{"formula": "reaction Ru(EtCp)2* + H* → Ru(EtCp)* + EtCpH* on Ru(10-11)", "case": "EtCpH: 1-ethylcyclopentadiene", "xc": "r2SCAN+rVV10//rev-vdW-DF2", "remark": "this method puts whole depositions too far uphill", "reaction energy (each species adsorbed separately) [eV]": -2.51}
{"formula": "bare Cu(111) surface", "case": "band of the C-H stretch of CH bonded to two C and Ru (5 modes per cell) at the reacting site after the step RuCp2 → Ru(C5H5)* + C5H5*, 0.9 nm² per periodic cell", "xc": "DFT-PBEsol", "remark": "the product may have lower forms", "mean length of the stretching bonds [Å]": 1.091}
{"formula": "MoN", "sg": "Pnma", "case": "interstitial In", "xc": "PBEsol on r2SCAN geometries", "remark": "not checked against measurements; the perfect host can distort, which makes this less sure; it pushes an atom of Mo off its site", "solution energy (against bulk In) [eV]": 11.26}
{"formula": "amorphous In-Ga-O with In:Ga = 1:1", "case": "O atom (bonded to 1 In and 2 Ga; 3.46 Å from the defect) at an O vacancy with one H 2.5 Å away (charge -1; as H on metal; the missing O was bonded to 3 In; the metals nearest to the vacant site are In at 1.6 Å, In at 1.9 Å, In at 2.2 Å, Ga at 3.2 Å and In at 3.5 Å)", "xc": "HSE06 on r2SCAN geometries", "remark": "such values missed their lab check; a learned potential made the glass; metals trap two of the electrons, and in HSE06 such forms are almost never as stable as charge +1", "quadrupole coupling C_Q of ¹⁷O [MHz]": 6.69}
{"formula": "amorphous InGaZnO4 (cooled at 3 K/ps)", "case": "O atom (neighbours Ga at 1.87 Å (which has 3 O), Ga at 1.94 Å (3 O), Zn at 2.21 Å (4 O), In at 2.34 Å (5 O); 2.79 Å from the defect) at an O vacancy holding one H (charge 0; as H on metal; the missing O was bonded to 1 In and 2 Ga; nearest metals Ga at 1.8 Å, Ga at 2.2 Å, In at 2.4 Å, In at 3.2 Å and In at 3.7 Å)", "xc": "LAK on r2SCAN geometries", "remark": "a learned potential made the glass; it may ionize in a larger cell; this form is never the stable one in HSE06", "net s spin on the atom (in its PAW sphere) [electrons]": 0.007, "net p spin on the atom (in its PAW sphere) [electrons]": 0.043}
{"formula": "the reaction Co(CH2CHCH2)(CO)3* → Co(CH2CHCH)(CO)3* + H* on Co/Si-terminated CoSi(100) precovered with 3.8 CO per nm²", "case": "1.56 nm² cell", "xc": "harmonic transition-state theory on r2SCAN+rVV10//rev-vdW-DF2", "remark": "the same calculation in rev-vdW-DF2 missed its lab check on clean surfaces' barriers; the slab's lower magnetic state isn't used", "log10 of the forward rate constant in s⁻¹ (200 °C)": 1.4, "log10 of the forward rate constant in s⁻¹ (300 °C)": 3.4, "log10 of the forward rate constant in s⁻¹ (400 °C)": 4.8, "log10 of the backward rate constant in s⁻¹ (300 °C, per site at unit coverages)": 0.0, "log10 of the reaction probability per collision from the gas (300 °C, if the layer doesn't block it)": 0.0}
{"formula": "GaN(10-10) whose top Ga and N atoms carry one OH and one H respectively, after F has displaced 4.1 OH per nm²", "case": "0.99 nm² slab cell", "xc": "rev-vdW-DF2//r2SCAN+rVV10", "shift of the vacuum level from the unmodified surface (against the potential deep in the slab) [eV]": 0.99}
{"formula": "perovskite SrHfO3 with 1 Bi for Sr and 1 Na for Sr in 8 formula units", "case": "lowest arrangement found, stress-free, space group P1, pseudocubic axes a ≤ b ≤ c", "xc": "r2SCAN+rVV10", "remark": "this method missed its lab check; functionals give different space groups; the cell is polar, so this may be a frozen ferroelectric's response; its force constants are noisier than usual", "soft-mode frequency along a [cm-1]": 62, "soft-mode frequency along b [cm-1]": 37, "soft-mode frequency along c [cm-1]": 37, "soft-mode share of the ionic permittivity along a": 0.10, "soft-mode share of the ionic permittivity along b": 0.41, "soft-mode share of the ionic permittivity along c": 0.12}
{"formula": "polar orthorhombic (Pca21) ZrO2 with La on 6.25% of the cation sites and Ta on 6.25% of the cation sites", "case": "(001) film at 0% biaxial strain, one quasi-random Zr28La2Ta2O64 cell, lowest unconstrained path found for polarization reversal in 32 formula units", "xc": "DFT-PBEsol", "remark": "not checked against measurements", "switching barrier [meV per formula unit]": 19.2}
{"formula": "H3PO4-facilitated splitting of the Si–N linkage of Si(NH2)3-NHSiH3 (a molecular model of silicon nitride) by water in aqueous media", "case": "associative pathway, 3 additional explicit waters, etchant concentration 1 mol/L", "xc": "ωB97M-V/C-PCM//B3LYP-D4", "remark": "this method missed its lab check; in ωB97M-V/SMD it lies below a neighboring minimum, so is no barrier from that side", "Gibbs energy of the third transition state relative to the separated reactants (H transfer, 25 °C) [kJ/mol]": -29.8}
{"formula": "BaF2(111)", "case": "top Ba atom (originally bonded to 7 F) carrying 1 py (py = pyridine), 1.48 nm² cell", "xc": "r2SCAN+rVV10", "Bader charge of the Ba atom [e]": 1.72, "total Bader charge of the ligands [e]": 0.01, "outward displacement of the Ba atom [Å]": 0.10, "length of the Ba atom's shortest bond to the surface [Å]": 2.65, "number of the Ba atom's remaining bonds to the surface": 7}
{"formula": "beta-silicon nitride", "case": "Mg on the Si site paired with Ti on the Si site (Mg_Si–Ti_Si), charge-state-specific ground-state geometry", "xc": "DFT-HSE06", "remark": "not checked against measurements", "lowest principal value of the elastic dipole (positive if it expands the crystal) (charge 0) [eV]": 9.3, "middle principal value of the elastic dipole (positive if it expands the crystal) (charge 0) [eV]": 19.7, "highest principal value of the elastic dipole (positive if it expands the crystal) (charge 0) [eV]": 33.6}
{"formula": "elementary step (CH3)3CNH2* → CH3C(CH2)(CH3)NH2* + H* on Cl-covered Mo(110) with 8.0 preadsorbed Cl atoms per nm²", "case": "slab cell with a surface area of 1.12 nm²", "xc": "harmonic transition-state theory on RPBE//rev-vdW-DF2", "remark": "the barrier may be too high, as the path starts above the reactants' lowest state; may be too fast, as any rise to the separated fragments isn't counted", "log10 of the reaction probability per collision from the gas (300 °C, if the layer doesn't block it)": -31.4}
{"formula": "amorphous Ga-Zn oxide (Ga:Zn = 2:1)", "case": "Zn atom (bonded to 4 O; 3.49 Å from the defect) at an O vacancy with one H 4.1 Å away (charge -1; as H on metal; the missing O was bonded to 2 Ga and 1 Zn; the metals nearest to the vacant site are Zn at 1.3 Å, Ga at 1.4 Å, Ga at 2.5 Å, Ga at 3.3 Å and Ga at 3.7 Å)", "xc": "HSE06 on r2SCAN geometries", "remark": "such values missed their lab check; a learned potential made the glass; metals trap two of the electrons; includes a lasting rearrangement of the glass", "quadrupole coupling C_Q of ⁶⁷Zn [MHz]": 25.6}
{"formula": "silicon–hydrogen bond cleavage by the NH2O⁻ ion in water for silicon modeled as a Si(SiH3)(OH)2-H cluster", "case": "associative pathway, 3 additional explicit waters, etchant concentration 1 mol/L", "xc": "ωB97M-V/SMD//B3LYP-D4", "remark": "this method missed its lab check", "Gibbs energy of the reactant complex relative to the separated reactants (25 °C) [kJ/mol]": -26.5, "Gibbs energy of the first transition state relative to the separated reactants (Si-O forms and H transfer, 25 °C) [kJ/mol]": 7.3, "Gibbs energy of the first intermediate relative to the separated reactants (adduct, 25 °C) [kJ/mol]": -13.8, "Gibbs energy of the second transition state relative to the separated reactants (Si-H breaks, 25 °C) [kJ/mol]": 38.8, "Gibbs energy of the second intermediate relative to the separated reactants (with the bond broken and a new group on the center, 25 °C) [kJ/mol]": 5.1, "Gibbs energy of the third transition state relative to the separated reactants (H transfer, 25 °C) [kJ/mol]": 11.7}
{"formula": "CHNH* → HCN* + H* step on the (001) face of Al/Cu-terminated η2-CuAl, indexed with b < c < a", "xc": "harmonic transition-state theory on rev-vdW-DF2", "remark": "this method missed its lab check on barriers", "log10 of the forward rate constant in s⁻¹ (200 °C)": -2.8, "log10 of the forward rate constant in s⁻¹ (300 °C)": 0.0, "log10 of the forward rate constant in s⁻¹ (400 °C)": 2.0, "log10 of the backward rate constant in s⁻¹ (300 °C, per site at unit coverages)": 4.3}
{"formula": "subsurface N interstitial in W(110)", "case": "weakest-bound N at 10.5 atoms/nm² (6/cell), most stable subsurface site at depth ≤ 2.15 Å, others still adsorbed", "xc": "rev-vdW-DF2", "largest displacement of a host atom (in the cell, from all its N atoms together) [Å]": 0.81, "strain energy of the host lattice (in the cell, from all its N atoms together) [eV]": 2.86}
{"formula": "T-phase (P4mm) BaTiO3 (001) layer between two grounded Al (001) contacts", "case": "16 cation planes thick, ending in TiO2 below and BaO above, fcc Al strained to fit the film, started as one domain, polarized toward the top interface, polarity named as it started, planes counted from the interface that the polarization points away from", "xc": "r2SCAN+rVV10", "remark": "not checked against measurements; the film split into two opposed domains, so its polarization and field are only means; an electrode reconstructed", "mean cation Bader charge in cation plane 7 [e]": 2.26, "mean cation Bader charge in cation plane 8 [e]": 1.55, "mean cation Bader charge in cation plane 9 [e]": 2.25, "mean cation Bader charge in cation plane 10 [e]": 1.55, "mean cation Bader charge in cation plane 11 [e]": 2.26, "mean cation Bader charge in cation plane 12 [e]": 1.56}
{"formula": "silicon", "case": "substitutional Pt paired with substitutional Sn (Pt_Si–Sn_Si), charge -1, spin 1/2, about C1 symmetry, nucleus: Si with 4 Si at 2.31 to 2.36 Å, 3.88 Å from the atom with the most spin", "xc": "DFT-HSE06", "remark": "sensitive to the k-mesh", "net spin on the atom (in its Voronoi cell) [electrons]": 0.019, "net s spin on the atom (in its PAW sphere) [electrons]": 0.003, "net p spin on the atom (in its PAW sphere) [electrons]": 0.008}
{"formula": "homogeneous gas-phase protolytic reaction between SiBr4 and (CH3)2NNH2 producing SiBr3NHN(CH3)2 and HBr", "xc": "PW6B95-D3(BJ)//ωB97X-D3(BJ)", "reaction enthalpy at 298 K [kJ/mol]": 3.5}
{"formula": "pristine Rh(111)", "case": "ordered monolayer of the phosphonic acid C2H7O3P (R-PO(OH)2 → RPO3H* + ½ H2, R = ethyl), 1-molecule cell, 3.22 molecules/nm²", "xc": "r2SCAN+rVV10 on rev-vdW-DF2 geometries", "remark": "not checked against measurements", "reaction energy per molecule (from the uncoated surface and the gas, negative if favourable) [eV]": -1.87, "work function of the uncoated surface [eV]": 5.25}
{"formula": "chlorinated monoclinic HfO2(-111), with 9.2 Cl per nm²", "case": "reaction Hf(SCH3)2* + Cl* + CH3SH(g) → Hf(SCH3)3* + HCl(g) at a top Hf atom (originally bonded to 4 O and 3 Cl), 1.31 nm² cell", "xc": "RPBE//r2SCAN+rVV10", "remark": "not checked against measurements; includes the strain of a crowded layer; may include a rearrangement of the surface", "reaction energy of the ligand's uptake [eV]": 0.71}
{"formula": "an extra Mn atom in amorphous Si2N2O", "case": "charge 0, mean over cells", "xc": "DFT-r2SCAN", "remark": "not checked against measurements; a learned potential made the glass; charge or spin leaves the guest in some cells; an electronic state is unsure; the guest binds to a flaw of the glass in some cells; the glass settles at the lowest site, which raises the barrier", "barrier to migrate 10 Å from its lowest site [eV]": 3.05}
{"formula": "elementary step AlH(CH3)2* → AlH(CH3)* + CH3* on IrAl(110) (Al/Ir termination) precovered with 7.8 Cl per nm²", "case": "slab cell with a surface area of 1.02 nm²", "xc": "r2SCAN+rVV10//rev-vdW-DF2", "remark": "the same calculation in rev-vdW-DF2 missed its lab check on clean surfaces' barriers; an adsorbed state may be short-lived; it may split as it lands; the saddle has no imaginary mode on a rigid slab; the surface itself rearranges; the layer rearranges into a higher form than its reference, and a lower one may exist; the barrier may be too low, as DFT didn't follow the whole path", "activation barrier from the adsorbed reactant [eV]": 0.41}